Within ωB97X-D3(BJ), the reactant-side complex on the gas-phase abstraction pathway from ScCl₃ + H to ScCl₂ + HCl (calculated as a doublet) is found to have a Sc-Cl distance (bond that the reaction breaks) of 2.35 Å, a Sc-Cl Mayer bond order (bond that the reaction breaks) of 0.85, a H-Cl distance (bond that the reaction forms) of 1.93 Å and a H-Cl Mayer bond order (bond that the reaction forms) of 0.26.
Within ωB97X-D3(BJ), the gas-phase protolysis ScCl3 + N2H4 → Sc(NH2NH)Cl2 + HCl is found to have a Sc-Cl distance (reacting bond in the first reactant) of 2.27 Å, a Sc-Cl Mayer bond order (reacting bond in the first reactant) of 1.09, a Hirshfeld charge on the Sc in the first reactant of 0.70 e, a H-N distance (reacting bond in the second reactant) of 1.02 Å and a H-N Mayer bond order (reacting bond in the second reactant) of 0.99.
the gas-phase ligand exchange via proton transfer ScCl₃ + CH₃CH(CH₃)OH → Sc(CH₃CH(CH₃)O)Cl₂ + HCl was studied in ωB97X-D3(BJ), where its Sc-Cl distance (reacting bond in the first reactant) equals 2.27 Å, its Sc-Cl Mayer bond order (reacting bond in the first reactant) equals 1.09, its Hirshfeld charge on the Sc in the first reactant equals 0.70 e, its H-O distance (reacting bond in the second reactant) equals 0.96 Å and its H-O Mayer bond order (reacting bond in the second reactant) equals 0.98.
Within ωB97X-D3(BJ), gaseous ScCl2⁺ (singlet, cation of: scandium dichloride) is found to have a Sc-Cl distance (center to ligand) of 2.181 Å and a Cl-Sc-Cl angle of 117 degrees.
the reactant complex (RC) for ScCl₃ + CH₃CH(CH₃)OH → Sc(CH₃CH(CH₃)O)Cl₂ + HCl (protolysis, gas phase) (2S+1 = 1) was studied in ωB97X-D3(BJ), where its Sc-Cl distance (bond that the reaction breaks) equals 2.30 Å, its Sc-Cl Mayer bond order (bond that the reaction breaks) equals 1.01, its H-O distance (bond that the reaction breaks) equals 0.97 Å, its H-O Mayer bond order (bond that the reaction breaks) equals 0.94, its Sc-O distance (bond that the reaction forms) equals 2.13 Å and its Sc-O Mayer bond order (bond that the reaction forms) equals 0.35.
gaseous ScCl3(C2H4) (name: trichloro(ethylene)scandium) was studied in ωB97X-D3(BJ), where its Sc-Cl distance (center to ligand) equals 2.284 Å, its Sc-C distance (center to ligand) equals 2.682 Å, its smallest C2H4-Sc-Cl angle equals 96 degrees, its largest C2H4-Sc-Cl angle equals 100 degrees and its Cl-Sc-Cl angle equals 118 degrees.